Crystal  System  Theory  Remark  Net s spin on the atom (in its PAW sphere) [electrons]  Net p spin on the atom (in its PAW sphere) [electrons]  Net d spin on the atom (in its PAW sphere) [electrons]
InGaZnO4 in the amorphous phase  In atom (neighbours O at 2.08, 2.10, 2.13, 2.23 and 2.27 Å; nearest metal Ga at 3.04 Å; 2.17 Å from the defect) at an O vacancy (charge +1; the missing O was bonded to 3 In and 1 Zn; nearest metals Zn at 1.8 Å, In at 2.2 Å, In at 2.4 Å, In at 2.5 Å and Zn at 3.0 Å)  HSE06 on r2SCAN geometries  a learned potential made the glass; this form is never the stable one in HSE06  0.028  0.031  0.015